formula, space group, case, functional, remark, result
CaZnPtGe2, I-4m2, "Sc substituting for Ca, 1 in 5", r²SCAN, -, substitution energy 0.33 eV
Li2TlAsS4, I-42m, "(100) surface, 13.2 Å film", GGA-PBEsol, -, surface energy 0.29 J/m²
Cr2Y2C3, C2/m, "N replacing C (N(C)) (3-fold site), on 1 of 12 sublattice sites", PET-MAD-S 1.6 (machine-learned potential), -, substitution energy -1.50 eV
Ti3WRu4, R-3m, "(11-20) surface, 10.8 Å film", r²SCAN, -, density of states within about 0.2 eV of the Fermi level 0.566 states/eV per atom
ZrSSe, P2/m, "sheet, 3 layers", HSE06+D3, -, cleavage energy 0.26 J/m²
CaSn2Te3, P-3m1, "(11-20) surface, 8.9 Å film", HSE, -, computed smallest direct gap 1.807 eV
PdNb, C2/m, -, GGA-PBEsol, -, transverse speed of sound in a polycrystal 2.269 km/s; elastic Debye temperature 302.4 K
ZrY2P3, I4/mmm, "(100) surface plane, film 5.8 angstroms in thickness", r2SCAN+SOC, doubtful: it includes the strain energy of another functional's geometry, surface energy 1.64 J/m²